{"compound": "NO/Ir(100)", "system": "periodic surface cell of 1.19 square nanometres", "method": "rev-vdW-DF2", "remark": "a forced packing, past saturation", "average E_ads at 14.3 adsorbates/nm², negative for exothermic adsorption [eV]": -1.99, "average E_ads at 15.1 adsorbates/nm², negative for exothermic adsorption [eV]": -1.75}
{"compound": "an adlayer of cod on Rh(100)", "system": "1.82 nm² cell, cod: 1,5-cyclooctadiene", "method": "r2SCAN+rVV10//rev-vdW-DF2", "remark": "not checked against measurements; a forced packing, past saturation", "average E_ads at 4.4 adsorbates/nm², negative for exothermic adsorption [eV]": -0.69, "average E_ads at 5.0 adsorbates/nm², negative for exothermic adsorption [eV]": 0.48}
{"compound": "an adlayer of NH3 on Al-terminated NiAl(100)", "system": "1.0 nm² cell", "method": "r2SCAN+rVV10//rev-vdW-DF2", "remark": "not checked against measurements", "average E_ads at 7.0 adsorbates/nm², negative for exothermic adsorption [eV]": -0.98, "average E_ads at 8.0 adsorbates/nm², negative for exothermic adsorption [eV]": -0.85}
{"compound": "NO* on Si/Ti-terminated Ti5Si3(0001)", "system": "periodic surface cell of 1.44 square nanometres", "method": "optB88-vdW//rev-vdW-DF2", "remark": "not checked against measurements", "average E_ads at 2.1 adsorbates/nm², negative for exothermic adsorption [eV]": -4.56, "average E_ads at 2.8 adsorbates/nm², negative for exothermic adsorption [eV]": -4.09, "average E_ads at 3.5 adsorbates/nm², negative for exothermic adsorption [eV]": -3.80}